DFT results

According to HSE06, tetragonal AgCuZnSiS4 [I-4] has a calculated smallest direct gap of 2.421 eV.